DFT results

Calculations on ordered PbTe0.5Se0.5 (space group R-3m) with LDA, of the electrons alone yield a RI of 5.399 and a birefringence of 0.054.
With GW (G0W0 from r2SCAN), we obtain for K4Ca3(CO3)5 (space group P-62m) a computed E_gap of 8.16 eV.
With HSE06, we obtain for Rb3Al4SbBr12 (space group I23) a computed E_gap of 4.66 eV.
With rev-vdW-DF2, we obtain for Rb3I2 (space group R-3m) a volume of 58.0 A^3/atom.
Calculations on TaB2PO8 (space group R3) with r2SCAN+rVV10 (remark: without LO-TO splitting) yield a highest optical phonon frequency at Γ of 1210 cm^-1.
With HSE06, we obtain for InTeCl (space group C2/m) a computed E_gap of 1.82 eV.
Calculations on YbAg4 (space group I4/m) with r2SCAN yield a shear modulus G of 22.6 GPa and a Young's modulus (Y) of 61.7 GPa.
Calculations on NaB2AsO6 (space group Fdd2) with HSE06 yield a computed E_gap of 6.09 eV.